Within r²SCAN, tetragonal Li3BiO4 in P4_2/mnm is found to have a second-order elastic constant C11 of 120 GPa, a second-order elastic constant C12 of 73.3 GPa, a second-order elastic constant C13 of 51.0 GPa, a second-order elastic constant C33 of 265 GPa, a second-order elastic constant C44 of 79.1 GPa and a second-order elastic constant C66 of 73.5 GPa.

Within r²SCAN+rVV10, monoclinic C12H12Br2CdN2 in C2/c is found to have a second-order elastic constant C11 of 17.9 GPa, a second-order elastic constant C12 of 8.7 GPa, a second-order elastic constant C13 of 13.9 GPa, a second-order elastic constant C22 of 37.8 GPa, a second-order elastic constant C23 of 6.5 GPa and a second-order elastic constant C33 of 18.3 GPa.

monoclinic V3O5F in Pm was studied in r²SCAN+U, where its second-order elastic constant C44 equals 110 GPa, its second-order elastic constant C55 equals 52.3 GPa, its second-order elastic constant C66 equals 100 GPa, its second-order elastic constant C15 equals 3.5 GPa, its second-order elastic constant C25 equals -1.2 GPa and its second-order elastic constant C35 equals -2.5 GPa.

monoclinic Cs2SiS3 in C2/m was studied in r²SCAN+rVV10, where its second-order elastic constant C44 equals 6.3 GPa, its second-order elastic constant C55 equals 11.5 GPa, its second-order elastic constant C66 equals 2.9 GPa, its second-order elastic constant C15 equals 7.1 GPa, its second-order elastic constant C25 equals 0.1 GPa and its second-order elastic constant C35 equals 0.1 GPa.

rhombohedral Ba2Mg16Zn in R3m was studied in r²SCAN, where its second-order elastic constant C11 equals 63.6 GPa, its second-order elastic constant C12 equals 19.9 GPa, its second-order elastic constant C13 equals 13.9 GPa, its second-order elastic constant C33 equals 73.5 GPa, its second-order elastic constant C44 equals 19.1 GPa and its second-order elastic constant C14 equals -0.9 GPa.

monoclinic Ca8Ir2Sn in C2 was studied in r²SCAN, where its second-order elastic constant C11 equals 67.8 GPa, its second-order elastic constant C12 equals 13.7 GPa, its second-order elastic constant C13 equals 22.1 GPa, its second-order elastic constant C22 equals 59.4 GPa, its second-order elastic constant C23 equals 20.0 GPa and its second-order elastic constant C33 equals 49.2 GPa.

Within r²SCAN, tetragonal Y2Ni4Ge3Si in P-4m2 is found to have a second-order elastic constant C11 of 232 GPa, a second-order elastic constant C12 of 64.5 GPa, a second-order elastic constant C13 of 112 GPa, a second-order elastic constant C33 of 208 GPa, a second-order elastic constant C44 of 73.5 GPa and a second-order elastic constant C66 of 43.0 GPa.

CaMg6In4 in P-6m2 was studied in r²SCAN, where its second-order elastic constant C11 equals 56.5 GPa, its second-order elastic constant C12 equals 39.2 GPa, its second-order elastic constant C13 equals 28.1 GPa, its second-order elastic constant C33 equals 74.3 GPa and its second-order elastic constant C44 equals 23.3 GPa.

monoclinic BaLa2BeO5 in P2_1/c was studied in r²SCAN, where its second-order elastic constant C11 equals 241 GPa, its second-order elastic constant C12 equals 98.7 GPa, its second-order elastic constant C13 equals 96.8 GPa, its second-order elastic constant C22 equals 174 GPa, its second-order elastic constant C23 equals 61.8 GPa and its second-order elastic constant C33 equals 191 GPa.

Within r²SCAN, TiTa2Nb6 in C2/m is found to have a second-order elastic constant C44 of 44.9 GPa, a second-order elastic constant C55 of 49.9 GPa, a second-order elastic constant C66 of 39.9 GPa, a second-order elastic constant C15 of -6.6 GPa, a second-order elastic constant C25 of 12.9 GPa and a second-order elastic constant C35 of -3.6 GPa.

monoclinic Sr3Pt2P4 in C2/m was studied in r²SCAN, where its second-order elastic constant C46 equals -6.9 GPa.

Mn6AlSi in P4/mmm was studied in r²SCAN, where its second-order elastic constant C11 equals 163 GPa, its second-order elastic constant C12 equals 77.9 GPa, its second-order elastic constant C13 equals 68.8 GPa, its second-order elastic constant C33 equals 200 GPa, its second-order elastic constant C44 equals 111 GPa and its second-order elastic constant C66 equals 104 GPa.

Within r²SCAN+U, triclinic Co(SO4)2 in P1 is found to have a second-order elastic constant C45 of -2.6 GPa, a second-order elastic constant C46 of -0.1 GPa and a second-order elastic constant C56 of 2.6 GPa.

hexagonal HfZnGa in P-6m2 was studied in r²SCAN, where its second-order elastic constant C11 equals 241 GPa, its second-order elastic constant C12 equals 66.8 GPa, its second-order elastic constant C13 equals 88.4 GPa, its second-order elastic constant C33 equals 188 GPa and its second-order elastic constant C44 equals 106 GPa.

monoclinic CaEu2SbO6 in P2_1/c was studied in r²SCAN, where its second-order elastic constant C44 equals 76.0 GPa, its second-order elastic constant C55 equals 65.5 GPa, its second-order elastic constant C66 equals 71.2 GPa, its second-order elastic constant C15 equals 1.7 GPa, its second-order elastic constant C25 equals 13.2 GPa and its second-order elastic constant C35 equals -16.4 GPa.

trigonal LaScPd2Zn2 in P-3m1 was studied in r²SCAN, where its second-order elastic constant C11 equals 140 GPa, its second-order elastic constant C12 equals 103 GPa, its second-order elastic constant C13 equals 59.9 GPa, its second-order elastic constant C33 equals 94.8 GPa, its second-order elastic constant C44 equals 15.2 GPa and its second-order elastic constant C14 equals 1.1 GPa.